Calculated properties

LAK on r2SCAN geometries predicts that an In atom (bonded to 4 O; to 5 O without the defect; 2.44 Å from the defect) at an O vacancy holding one H (charge +1; as H on metal; the missing O was bonded to 1 In, 2 Ga and 1 Zn; nearest metals Ga at 2.0 Å, Ga at 2.0 Å, Zn at 2.1 Å, In at 2.4 Å and Zn at 3.7 Å) in low-density a-InGaZnO4 model with ρ = 5.24 g·cm⁻³ (remark: such values missed their lab check, which had only other elements; a learned potential made the glass; the structure isn't a minimum in HSE06) has a ¹¹⁵In quadrupolar coupling constant C_Q of -262 MHz.